First-principles data

According to transition-state theory on rev-vdW-DF2//r²SCAN+rVV10, the etch step (*Ge)2SiCl2 → the surface without it + SiCl2(g) (SiCl2 leaving; once the site has reacted with 1 Cl2; Ge in place of two of the site's Si neighbours) on Si(100)-(2×1), with one Cl on each dimer atom (1.18 nm² cell) (remark: r2SCAN+rVV10 missed its lab check on barriers; a lower path may exist; includes the strain of a crowded layer) has a log10 of the rate constant of crossing the barrier in s⁻¹ (25 °C) of 2.4, a log10 of the rate constant of crossing the barrier in s⁻¹ (250 °C) of 7.5 and a log10 of the rate constant of crossing the barrier in s⁻¹ (600 °C) of 10.2. At the transition-state theory on rev-vdW-DF2//r²SCAN+rVV10 level, the reaction SiH4(g) → SiH3* + H* (dissociative adsorption) at the two atoms of one dimer (bare Si and bare Si) on clean Si(001)-2×1 with one Sn atom just underneath the site (2.36 nm² simulation cell) (remark: r2SCAN+rVV10 missed its lab check on barriers) shows a log10 of the rate constant of crossing the barrier in s⁻¹ (from the adsorbed state, 800 °C) of 10.7. According to transition-state theory on r²SCAN+rVV10, the etch step (*N)SiF3 + HF(g) + NH3(g) → *NH + NH3(g) + SiF4(g) (HF breaking the last Si-N back bond, with NH3 as the proton's relay; once the site has reacted with 2 HF; the site also has a dative bond to *NH2) on amorphous Si3N4 slab bearing 4.3 NH2 and 4.3 NH per square nanometer of surface (reacting Si initially bonded to three F (1.61, 1.61, 1.63 Å) and two N (1.73, 2.15 Å), breaking the 1.73 Å bond, cell area 1.16 nm²) (remark: this method missed its lab check on barriers; a higher saddle may lie on the way; its edge-sharing tetrahedra may be unusually reactive; one patch of a glass that a learned potential made; one site of one small amorphous model; the surface is metastable, as it has a lower form) has a log10 of the rate constant of crossing the barrier in s⁻¹ (from the adsorbed state, 25 °C) of -5.3, a log10 of the rate constant of crossing the barrier in s⁻¹ (from the adsorbed state, 250 °C) of 2.0 and a log10 of the rate constant of crossing the barrier in s⁻¹ (from the adsorbed state, 600 °C) of 5.8. At the transition-state theory on HSE06-D3(BJ)//r²SCAN+rVV10 level, the reaction PHC(CH3)3* → PH2* + CH2C(CH3)2(g) (β-hydride elimination; the group's β H atom goes to the P atom that bore the alkyl) at the two atoms of one dimer (Ge-PHC(CH3)3 and Ge-H) on H-terminated Si(001)-(2×1) with one monolayer of Ge on top, bare only at the reaction site (2.36 nm² simulation cell) (remark: not checked against measurements; a lower path may exist) shows a log10 of the rate constant of crossing the barrier in s⁻¹ (400 °C) of -5.7, a log10 of the rate constant of crossing the barrier in s⁻¹ (600 °C) of -1.1, a log10 of the rate constant of crossing the barrier in s⁻¹ (800 °C) of 1.8 and a log10 of the rate constant of crossing the barrier in s⁻¹ (1000 °C) of 3.8. At the transition-state theory on r²SCAN+rVV10 level, the etch step (*O)3SiH + HF(g) + H2O(g) → (*O)2SiHF + *OH + H2O(g) (HF breaking the Si-O back bond, with H2O as the proton's relay) on α-cristobalite SiO2(101) with 4.9 single silanols per nm² (1.63 nm² cell) (remark: this method missed its lab check on barriers; the products lie above the transition state) shows a log10 of the rate constant of crossing the barrier in s⁻¹ (from the adsorbed state, 25 °C) of -6.5, a log10 of the rate constant of crossing the barrier in s⁻¹ (from the adsorbed state, 250 °C) of 1.2 and a log10 of the rate constant of crossing the barrier in s⁻¹ (from the adsorbed state, 600 °C) of 5.3. At the transition-state theory on r²SCAN+rVV10 level, the etch step *MoO2 + *F → MoO2F(g) (the Mo is an adatom, and takes F from the terrace) on Mo(110) with 3.6 F per nm² on its terrace (1.12 nm² cell) (remark: not checked against measurements; a higher saddle may lie on the way; the products lie above the transition state) shows a log10 of the rate constant of crossing the barrier in s⁻¹ (25 °C) of -5.6, a log10 of the rate constant of crossing the barrier in s⁻¹ (250 °C) of 2.3 and a log10 of the rate constant of crossing the barrier in s⁻¹ (600 °C) of 6.6. At the transition-state theory on rev-vdW-DF2//r²SCAN+rVV10 level, the reaction O-H* + HfCl4 → O-HfCl3* + HCl (first ligand exchange) on hydroxylated bixbyite Y2O3(111) surface with a bridging OH density of 3.1 nm⁻² (1.94 nm² simulation cell) (remark: r2SCAN+rVV10 missed its lab check on barriers; a barrierless path may exist; a lower path may exist; the products lie above the transition state; the saddle may be that of another motion) shows a log10 of the rate constant of crossing the barrier in s⁻¹ (from the adsorbed state, 100 °C) of -4.6, a log10 of the rate constant of crossing the barrier in s⁻¹ (from the adsorbed state, 200 °C) of -0.7, a log10 of the rate constant of crossing the barrier in s⁻¹ (from the adsorbed state, 300 °C) of 1.9 and a log10 of the rate constant of crossing the barrier in s⁻¹ (from the adsorbed state, 400 °C) of 3.7. According to transition-state theory on HSE06-D3(BJ)//r²SCAN+rVV10, the reaction SiHCl3(g) → SiHCl2* + Cl* (dissociative adsorption; SiHCl2 goes to the As atom and Cl to the Si atom) at the two atoms of one dimer (bare Si and bare As) on otherwise H-covered Si(001)-2×1 (2.36 nm² cell) (remark: r2SCAN+rVV10 missed its lab check on barriers) has a log10 of the rate constant of crossing the barrier in s⁻¹ (from the adsorbed state, 800 °C) of 8.0 and a log10 of the rate constant of crossing the barrier in s⁻¹ (from the adsorbed state, 1000 °C) of 8.7. At the transition-state theory on HSE06-D3(BJ)//r²SCAN+rVV10 with a ωB97M-V cluster correction level, the reaction SiHCl3(g) → SiHCl2* + Cl* (dissociative adsorption) at the two atoms of one dimer (bare Si and bare Si) on H-passivated Si(001)-2×1, except at the reaction site, with a single C atom in the closest non-bonded top-layer site of the same type (2.36 nm² simulation cell) (remark: r2SCAN+rVV10 missed its lab check on barriers) shows a log10 of the rate constant of crossing the barrier in s⁻¹ (from the adsorbed state, 800 °C) of 10.5 and a log10 of the rate constant of crossing the barrier in s⁻¹ (from the adsorbed state, 1000 °C) of 10.7. According to transition-state theory on ωB97M-V//r²SCAN+rVV10, the reaction O-H* + Ti(OiPr)4 → O-Ti(OiPr)3* + iPrOH (first ligand exchange) on Ge(100)-(2×1) with one OH and one H per dimer, all OH on the same side of the dimer row (1.28 nm² simulation cell) (remark: r2SCAN+rVV10 missed its lab check on barriers; crowded by its periodic images; the products lie above the transition state) has a log10 of the rate constant of crossing the barrier in s⁻¹ (from the adsorbed state, 100 °C) of 8.3, a log10 of the rate constant of crossing the barrier in s⁻¹ (from the adsorbed state, 200 °C) of 9.3, a log10 of the rate constant of crossing the barrier in s⁻¹ (from the adsorbed state, 300 °C) of 9.9 and a log10 of the rate constant of crossing the barrier in s⁻¹ (from the adsorbed state, 400 °C) of 10.3. At the transition-state theory on HSE06-D3(BJ)//r²SCAN+rVV10 level, the reaction CH3* + H* → CH4(g) (recombinative desorption) at two neighbouring top atoms (Ga-CH3 and Ga-H) on otherwise hydrogen-terminated GaN(0001) surface with one substitutional scandium atom on the nearest same-sublattice top-layer site not bonded to the reaction site (0.75 ML H coverage, 1.05 nm² surface cell) (remark: r2SCAN+rVV10 missed its lab check on barriers; the surface rearranged as it relaxed) shows a log10 of the rate constant of crossing the barrier in s⁻¹ (700 °C) of -5.1, a log10 of the rate constant of crossing the barrier in s⁻¹ (900 °C) of -2.0 and a log10 of the rate constant of crossing the barrier in s⁻¹ (1100 °C) of 0.2. According to transition-state theory on HSE06-D3(BJ)//r²SCAN+rVV10, the reaction O-H* + Ta(NtBu)(NEt2)3 → O-Ta(NtBu)(NEt2)2* + HNEt2 (first ligand exchange) on non-crystalline InGaZnO4 with 6.9 surface OH per nm² (1.16 nm² simulation cell) (remark: r2SCAN+rVV10 missed its lab check on barriers; crowded by its periodic images; one patch of a glass that a learned potential made) has a log10 of the rate constant of crossing the barrier in s⁻¹ (from the adsorbed state, 100 °C) of 8.5, a log10 of the rate constant of crossing the barrier in s⁻¹ (from the adsorbed state, 200 °C) of 9.2, a log10 of the rate constant of crossing the barrier in s⁻¹ (from the adsorbed state, 300 °C) of 9.6 and a log10 of the rate constant of crossing the barrier in s⁻¹ (from the adsorbed state, 400 °C) of 9.9. At the transition-state theory on rev-vdW-DF2//r²SCAN+rVV10 level, the reaction CH3* + H* → CH4(g) (recombinative desorption) at two top atoms that surface each other across a trough (Ga-CH3 and N-H) on otherwise unpassivated GaN(10-10) surface (1.32 nm² simulation cell) (remark: r2SCAN+rVV10 missed its lab check on barriers) shows a log10 of the rate constant of crossing the barrier in s⁻¹ (700 °C) of 6.2, a log10 of the rate constant of crossing the barrier in s⁻¹ (900 °C) of 7.4 and a log10 of the rate constant of crossing the barrier in s⁻¹ (1100 °C) of 8.2. At the transition-state theory on ωB97M-V//r²SCAN+rVV10 level, the reaction PH2* → PH* + H* (decomposition of an adsorbed fragment; the group's H moves to a surface As atom that is three or more bonds from its site, and its P atom bonds to a surface Ga atom that is two bonds from its site) at two bonded surface atoms (Ga-PH2 and As-H) on otherwise unpassivated GaAs(110) surface (1.35 nm² simulation cell) (remark: r2SCAN+rVV10 missed its lab check on barriers) shows a log10 of the rate constant of crossing the barrier in s⁻¹ (400 °C) of -4.5, a log10 of the rate constant of crossing the barrier in s⁻¹ (550 °C) of -1.5 and a log10 of the rate constant of crossing the barrier in s⁻¹ (700 °C) of 0.6.